Simulation summary

initially clean Mo(110) surface with S at a coverage of 3.6 × 10¹⁴ cm⁻², recoil ejection of Mo from the surface, kick along the outward normal to the Mo atom, which has 10 Mo-Mo and 1 Mo-S bonds to the surface and lies 1.68 Å below the highest atom, 0.84 nm² cell at 0 K, one trajectory after a recoil of 8.081 eV by r2SCAN molecular dynamics -> pull-back force on Mo at 135.73 fs 0.90 eV/Å, pull-back force on Mo at 173.95 fs 0.47 eV/Å, pull-back force on Mo at 216.42 fs 0.22 eV/Å